r2SCAN+U gives NaMnGa2O5 (P-1) a formation energy from the elements of -2.1 eV atom⁻¹. r2SCAN+U gives MgVO3 (I41/amd) a formation energy from the elements of -2.7 eV atom⁻¹. r2SCAN meta-GGA predicts that tetragonal Cu2GdO4Cl (P4/mmm) has a formation energy from the elements of -1.4 eV atom⁻¹. r2SCAN+rVV10 predicts that tetragonal BiSnEu (I41/amd) has a formation energy from the elements of -0.7 eV atom⁻¹. HSE06 hybrid DFT gives ilmenite-type LiAsO3 (R-3) a formation energy from the elements of -1.6 eV atom⁻¹. r2SCAN meta-GGA predicts that monoclinic CuAg7As4O14Cl (Cc) has a formation energy from the elements of -0.9 eV atom⁻¹. r2SCAN meta-GGA gives ZrNiH (Cmcm) a formation energy from the elements of -0.5 eV atom⁻¹. r2SCANh gives monoclinic AlBeLi2NaS4 (P21) a formation energy from the elements of -1.4 eV atom⁻¹.